Computed values

KAl2Br7 (P2_1/c, monoclinic)
functional: r²SCAN+rVV10
electron DOS mass mde: 0.42 m₀
300 K effective density of conduction-band states NC: 6.9e+18 cm⁻³
energy separation between the two lowest conduction bands: 0.61 eV
hole mass: 7.4 m₀
hole density-of-states effective mass: 5.2 m₀
valence band effective density of states Nv at 300 K: 3e+20 cm⁻³

Fr2UCl6 (P-3m1, trigonal)
functional: r²SCAN+U
electron DOS mass mde: 12 m₀
300 K effective density of conduction-band states NC: 9.8e+20 cm⁻³
separation between the lowest conduction band and the next one of the same spin: 0.00 eV
separation between the spin-up and spin-down conduction band minima: 0.92 eV
hole mass: 19 m₀
hole density-of-states effective mass: 6.1 m₀

CsKGeSe3 (C2/m)
functional: r²SCAN+rVV10
electron DOS mass mde: 1.0 m₀
300 K effective density of conduction-band states NC: 2.7e+19 cm⁻³
energy separation between the two lowest conduction bands: 0.76 eV
hole mass: 2.4 m₀
hole density-of-states effective mass: 4.4 m₀
valence band effective density of states Nv at 300 K: 2.3e+20 cm⁻³

Sr3MnSnO7 (I4mm)
functional: r²SCAN+U
electron DOS mass mde: 1.1 m₀
300 K effective density of conduction-band states NC: 2.9e+19 cm⁻³
separation between the lowest conduction band and the next one of the same spin: 1.29 eV
hole mass: 3.1 m₀
hole density-of-states effective mass: 4.8 m₀
valence band effective density of states Nv at 300 K: 2.6e+20 cm⁻³

K2Mn3V2O8(CO3) (P6_3/m, hexagonal)
functional: r²SCAN+U
electron DOS mass mde: 13 m₀
300 K effective density of conduction-band states NC: 1.2e+21 cm⁻³
separation between the lowest conduction band and the next one of the same spin: 0.01 eV
hole mass: 4.8 m₀
hole density-of-states effective mass: 4.9 m₀
valence band effective density of states Nv at 300 K: 2.7e+20 cm⁻³

Bi2GeSe4 (R3m)
functional: r²SCAN+rVV10
electron DOS mass mde: 0.70 m₀
300 K effective density of conduction-band states NC: 1.5e+19 cm⁻³
energy separation between the two lowest conduction bands: 0.65 eV
hole mass: 0.77 m₀
hole density-of-states effective mass: 2.4 m₀
valence band effective density of states Nv at 300 K: 9.3e+19 cm⁻³

KPH2S4 (I222, orthorhombic)
functional: DFT-r2SCAN
electron DOS mass mde: 1.5 m₀
300 K effective density of conduction-band states NC: 4.6e+19 cm⁻³
energy separation between the two lowest conduction bands: 1.35 eV
hole mass: 1.3 m₀
hole density-of-states effective mass: 1.5 m₀
valence band effective density of states Nv at 300 K: 4.8e+19 cm⁻³

Sr2NiMoO6 (P21/c)
functional: r²SCAN+U
electron DOS mass mde: 6.2 m₀
300 K effective density of conduction-band states NC: 3.9e+20 cm⁻³
separation between the lowest conduction band and the next one of the same spin: 0.00 eV
hole mass: 3.9 m₀
hole density-of-states effective mass: 4.9 m₀
valence band effective density of states Nv at 300 K: 2.7e+20 cm⁻³

Sn2BrCl3 (C2/m, monoclinic)
functional: r²SCAN+rVV10
electron DOS mass mde: 0.54 m₀
300 K effective density of conduction-band states NC: 9.9e+18 cm⁻³
energy separation between the two lowest conduction bands: 0.78 eV
hole mass: 3.5 m₀
hole density-of-states effective mass: 6.3 m₀
valence band effective density of states Nv at 300 K: 4e+20 cm⁻³

ZnGa2Se2S2 (P1, triclinic)
functional: DFT-r2SCAN
electron DOS mass mde: 0.21 m₀
300 K effective density of conduction-band states NC: 2.4e+18 cm⁻³
energy separation between the two lowest conduction bands: 0.93 eV
hole mass: 0.72 m₀
hole density-of-states effective mass: 1.6 m₀
valence band effective density of states Nv at 300 K: 5.1e+19 cm⁻³

Li2ScNpF8 (C2, monoclinic)
functional: DFT-r2SCAN
electron DOS mass mde: 6.4 m₀
300 K effective density of conduction-band states NC: 4e+20 cm⁻³
separation between the lowest conduction band and the next one of the same spin: 0.27 eV
separation between the spin-up and spin-down conduction band minima: 0.08 eV
hole density-of-states effective mass: 41 m₀
valence band effective density of states Nv at 300 K: 6.6e+21 cm⁻³

HgCdS2 (R3m, rhombohedral)
functional: r²SCAN+rVV10
electron DOS mass mde: 0.070 m₀
300 K effective density of conduction-band states NC: 4.6e+17 cm⁻³
energy separation between the two lowest conduction bands: 2.10 eV
hole mass: 0.76 m₀
hole density-of-states effective mass: 1.6 m₀
valence band effective density of states Nv at 300 K: 5e+19 cm⁻³

Na3LiZnTeO6 (C2)
functional: DFT-r2SCAN
electron DOS mass mde: 0.44 m₀
300 K effective density of conduction-band states NC: 7.2e+18 cm⁻³
energy separation between the two lowest conduction bands: 3.76 eV
hole mass: 7.9 m₀
hole density-of-states effective mass: 22 m₀
valence band effective density of states Nv at 300 K: 2.6e+21 cm⁻³

Na4OsN3 (Cc, monoclinic)
functional: DFT-r2SCAN
electron DOS mass mde: 15 m₀
300 K effective density of conduction-band states NC: 1.5e+21 cm⁻³
separation between the lowest conduction band and the next one of the same spin: 0.15 eV
hole mass: 13 m₀
hole density-of-states effective mass: 10 m₀
valence band effective density of states Nv at 300 K: 8e+20 cm⁻³

NaScVF6 (P4_2nm, tetragonal)
functional: r²SCAN+U
electron DOS mass mde: 4.0 m₀
300 K effective density of conduction-band states NC: 2e+20 cm⁻³
separation between the lowest conduction band and the next one of the same spin: 0.00 eV
separation between the spin-up and spin-down conduction band minima: 0.09 eV
hole density-of-states effective mass: 28 m₀
valence band effective density of states Nv at 300 K: 3.8e+21 cm⁻³

BaMgGeS4 (P2_1/m, monoclinic)
functional: r²SCAN+rVV10
electron DOS mass mde: 0.92 m₀
300 K effective density of conduction-band states NC: 2.2e+19 cm⁻³
energy separation between the two lowest conduction bands: 0.50 eV
hole mass: 1.3 m₀
hole density-of-states effective mass: 2.8 m₀
valence band effective density of states Nv at 300 K: 1.2e+20 cm⁻³